B3LYP-D4/C-PCM run on reaction of the HF2⁻ anion with SiH2(GeH3)–GeH3 (model compound for SiGe) that cleaves the Si–Ge linkage in water, 6 further explicit waters, etchant at 1 mol/L, associative path (remark: this method missed its lab check; rough, as its top isn't a saddle; ωB97M-V's barriers for Ge and SiGe are far above those from measured etch rates) finished: increase in Gibbs energy at 25 °C across the pair of points setting the barrier in ωB97M-V = 101.4 kJ/mol
r2SCAN+rVV10 run on NH2/NH-terminated β-Si3N4(0001) (6.0 NH2 nm⁻², 6.0 NH nm⁻²), gain peak (mostly the less bonded N-H stretch of hydrogen-bonded NH2 bonded to Hf and Si) in the infrared difference spectrum (after less before, reacting groups only, field normal to the surface, 20 cm-1 line width) of the step N-HfCl3* + NH3 → N-HfCl2(NH2)* + HCl (earlier: HfCl4 binds at N-H and loses Cl as HCl), 1.5 nm² cell (remark: not checked against measurements; the product may have lower forms) finished: IR intensity gained per cell (single-line equivalent at equal height) = 10 km/mol
TASK run on oxygen vacancy near the a-SiO2/a-InGaZnO4 interface, 5.6 Å into the amorphous SiO2 from interface 1 (remark: one site in one model; shallow levels aren't counted; includes a wider rearrangement of the stack) finished: stable charge q between the valence and conduction band edges of a-InGaZnO4 = 2 e
r2SCAN with HSE06 band edges run on rhombohedral BaTiO3 (R3m), interstitial Ni (remark: a lower state may be missing) finished: zero-phonon transition energy for hole capture by the q = +1 defect = 2.84 eV, relaxation energy for hole capture in charge state +1 = 1.29 eV, avg. phonon energy (h⁺ capture at q = +1) = 60 meV, lower-bound estimate of the Huang–Rhys parameter S for hole trapping in charge state +1 = 21.6, ΔE_b (classical, nonradiative hole capture, q = +1) = 0.47 eV, full width at half maximum of the emission band at room temperature for hole capture at charge +1 = 0.72 eV